Computed values

## Co2Pd2Ni3 (space group R3m), (11-20) surface, 6.4 Å film
PBEsol results
magnetization M: 0.93 μB/atom

## Mn1 Ni4 Pt1 (space group P2/m)
r2SCAN results
magnetization M: 1.17 μB/atom

## Al7 Co3 Ni2 Pt2 (space group P2/m)
BEEF-vdW results
magnetization M: 0.18 μB/atom

## sodium nickelate(010) (space group P21/c), 9.0 Å thin film
r2SCAN results
magnetization M: 0.25 μB/atom

## Ba2 Mn1 O6 Sr1 (space group Fm-3m)
HSE06 results
magnetization M: 0.10 μB/atom

## Co1 Ir1 Sc1 Sn1 (space group F-43m)
mTASK results
magnetization M: 0.28 μB/atom

## Al12 Cr1, (001) slab, t ≈ 8 Å, outermost Al atoms replaced with Ga
HSE06 results
remark: doubtful
magnetization M: 0.17 μB/atom

## vanadyl difluoride (space group Imm2)
BEEF-vdW results
magnetization M: 0.25 μB/atom

## Ba1 Gd1 O3 (space group R-3c)
r2SCAN results
magnetization M: 1.20 μB/atom

## Co5 Ir1 Pt1 Rh1 Ru2 (space group Cm)
PBEsol results
magnetization M: 0.72 μB/atom

## Er1 Ru2 Si2 (space group I4/mmm)
HSE06 results
magnetization M: 0.61 μB/atom

## Ag1 Ni1 Pt4(110) (space group P4/mmm), 3.9 Å thin film
BEEF-vdW results
magnetization M: 0.24 μB/atom

## Fe1 Li1 Pt1 Ti1(110) (space group F-43m), 4.2 Å thin film
LDA results
remark: doubtful
magnetization M: 0.33 μB/atom

## Co3 Ga2(110) (space group P4/mmm), 5.9 Å thin film
HSE03 results
remark: doubtful: the cells may be in different spin or electronic states, so their differences needn't come from the stated change
magnetization M: 1.01 μB/atom

## Cu1 Fe2 Ni3(101) (space group P4/mmm), 12.1 Å thin film
r2SCAN results
magnetization M: 1.30 μB/atom

## Hf6 V1 Zn5 (space group Cmmm)
PBEsol results
magnetization M: 0.07 μB/atom

## manganese disilicide (space group I4/mmm)
HSE06 results
magnetization M: 0.33 μB/atom

## Sr2MgRhO6 (space group I4/m)
r2SCAN results
remark: not the ground state
magnetization M: 0.30 μB/atom

## Fe3 Mn2(100) (space group C2/m), 5.7 Å thin film
PBEsol results
magnetization M: 2.11 μB/atom

## Ba3 Fe1 O6 Sb2(10-10) (space group P-3m1), 15.0 Å thin film
PBEsol results
remark: not the ground state
magnetization M: 0.35 μB/atom

## Co3 Pt1 Rh1(11-20) (space group R3m), 7.8 Å thin film
r2SCAN+rVV10 results
magnetization M: 1.44 μB/atom

## Br4 K1 O1 Os1 (space group C2/m)
HSE06+D3(BJ) results
magnetization M: 0.14 μB/atom

## Al3 Co1 Ru2(101) (space group P4/mmm), 8.4 Å thin film
mTASK results
magnetization M: 0.28 μB/atom

## Cu1 Te8 V4(001) (space group F-43m), 10.7 Å thin film
HSE06 results
magnetization M: 0.47 μB/atom